Calculated properties

- Os(NH3)4(NO)Cl3 in I4mm, No. 107: r²SCAN+rVV10 (remark: has imaginary modes; without LO-TO splitting) highest zone-center phonon 3515 cm⁻¹